Calculated properties

| Formula | Space group | System | Method | Result | lab value |
|---|---|---|---|---|---|
| AlGaCu2SeS3 | P1 | - | DFT-r2SCAN | net moment 0.0 μB/atom | - |
| smirnite (Bi2O5Te) | - | - | r2SCAN+rVV10 | net moment 0.0 μB/atom | - |
| InTe3 | P2_1/m | - | DFT-r2SCAN | density 6.51 g/cm³; energy above competing phases 111 meV/atom; cohesive energy 2.48 eV/atom; states at Fermi level 0.30 per eV per atom | - |
| BaPdGe3 | I4mm | neutral Ba vacancy | r2SCAN+rVV10 | change of the net moment by a vacancy 0.00 μB | - |
| Ca2Pd2Cd | Immm | - | DFT-r2SCAN | net moment 0.0 μB/atom | - |
| Pr3Si2 | P4/mbm | (111) surface | DFT-r2SCAN | work function 3.5 eV | - |
| CaAl2O4 | P21/m | - | PBE0 | energy of formation -3.2 eV/atom | CaAl2O4 (P21/c): formation enthalpy -2327 kJ/mol (298 K) |
| CeHf2N4 | Cmcm | - | DFT-r2SCAN | net moment 0.0 μB/atom | - |